First-principles data

When cubic KBH4 (potassium borohydride) [Pm-3n] is calculated with DD-r2SCANH, the difference between the lowest direct and fundamental band gaps (E_dir − Eg) in DD-r2SCANH is 0.00 eV.
We ran DD-r2SCANH with spin-orbit coupling on monoclinic H1 Ni1 Rb1 Se2 [P2_1/m] and found that its difference between the lowest direct and fundamental band gaps (E_dir − Eg) in DD-r2SCANH is 0.04 eV.